DFT results

crystal	space group	functional	phonon-limited resistivity at 300 K [μΩ cm]
Al2Zr5SiN	C2/m, #12	DFT (PBEsol)	168.1
GaPd2Li	P63/mmc, #194	r2SCAN meta-GGA	8.5
CaRh3Ga2	P6/mmm	r2SCAN meta-GGA	20.4
Be5Ni3	Im-3m, #229	r2SCAN meta-GGA	9.6
CdSc2C	P4/nmm, #129	DFT (PBEsol)	46.0
YCa2N2	P-3m1, #164	DFT (PBEsol)	9.6
Hf2SnB2	R-3m	r2SCAN meta-GGA	13.8
DyMg2Ir3	P-3m1	r2SCAN meta-GGA	4.7
Ti4B2C2O	P-6m2	r2SCAN meta-GGA	25.1
Ag4Lu	I4/m, #87	r2SCAN meta-GGA	8.8
ScTiNbB6	P-6m2	r2SCAN meta-GGA	8.0
Hf2SiAsTe2	P-4m2, #115	r2SCAN meta-GGA	16.4
RhLi2As	F-43m, #216	r2SCAN meta-GGA	40.1
VTi3B4CO	R3m, #160	r2SCAN meta-GGA	32.1
cubic perovskite NiCaH3	-	DFT (PBEsol)	2.5
ZnCu2Y	P63/mmc, #194	r2SCAN meta-GGA	24.0